DFT results

formula; symmetry; case; functional; result
WNi; P4/mmm; -; DFT (PBE); average DOS within approximately ±0.2 eV of the Fermi level 0.896 states/eV per atom
CrRe2; P-3m1; -; PW91; average DOS within approximately ±0.2 eV of the Fermi level 1.104 states/eV per atom
(11-20) HfN2Zr surface; P-6m2; 6.3 Å film; DFT (PBEsol); average DOS within approximately ±0.2 eV of the Fermi level 0.561 states/eV per atom
NbTe4W; Pmn21; ultrathin sheet, 2 layers; DFT-LDA; average DOS within approximately ±0.2 eV of the Fermi level 0.401 states/eV per atom
(110) pyrite-type iridium(IV) oxide surface; -; 3.4 Å film; vdW-DF2; average DOS within approximately ±0.2 eV of the Fermi level 0.336 states/eV per atom
Pt2V; -; slab model of the (001) surface, about 13 Å thick, with Ni for the outermost Pt; rev-vdW-DF2; "average DOS within approximately ±0.2 eV of the Fermi level 1.289 states/eV per atom; spin polarization P close to the Fermi level 0.74 %; largest atomic spin magnetic moment 0.233 μ_B"
(001) nickel monosilicide surface; Pmmn; 18.7 Å film; DFT (PBE); average DOS within approximately ±0.2 eV of the Fermi level 0.359 states/eV per atom
HfTa2Si6; C222; (001) surface, 19.9 Å film; DFT (PBEsol); average DOS within approximately ±0.2 eV of the Fermi level 0.390 states/eV per atom